Formula & Space group & Case & Functional & Remark & Energy relative to the R3m ordering with 33% unlike pairs [meV per atom] \\
\hline
Al2SeS & R3m & R3m order with 17% unlike pairs & PBE+D3(BJ) & - & -0.025 \\
rhombohedral BiSbSe$_3$ & R3m & R3m site ordering, fraction of unlike pairs = 50% & r2SCAN+D4 & doubtful: it includes the strain energy of another functional's geometry & -5.013 \\
rhombohedral NaScSTe & R3m & R3m site ordering, fraction of unlike pairs = 50% & r2SCANh & doubtful: it includes the strain energy of another functional's geometry & 10.42 \\